Calculations on the point defect Cd_Mg in intermetallic MgYAu2 in #225 (1 out of 8) with r2SCAN yield an energy of substitution of 0.3 eV.

Calculations on the point defect F_N (site 2 of 2) in Ta5CN4 in #187 (1 out of 16) with r2SCAN yield an energy of substitution of 1.9 eV.

Calculations on Sn substituting for Sb (site 6 of 6) in InAl5Sb6 in Pm (1 in 12) with LDA yield an energy of substitution of 1.1 eV.

Calculations on the point defect Ge_Al in cadmium aluminum telluride CdAl2Te4 in #111 (1 out of 8) with LDA (remark: doubtful: it includes the strain energy of another functional's geometry) yield an energy of substitution of 1.7 eV.